Simulation summary

| formula | space group | method | remark | enthalpy of mixing ΔH_mix from the Cmmm end members YTaO4 and YNbO4 [meV/atom] |
|---|---|---|---|---|
| ordered YTa0.5Nb0.5O4 | Immm, no. 71 | r²SCAN | doubtful: it includes the strain energy of another functional's geometry | -0.629 |